Calculated properties

At the RPBE level, Br2 on a (2×2)-O overlayer at fcc hollows on Ir(111), θ_O = 1/4 ML (undissociated, 0.98 molecules/nm²) (remark: at best metastable, as a reacted form is lower in r2SCAN+rVV10) shows a shortest Br-Ir bond length between adsorbate and surface of 2.52 angstrom.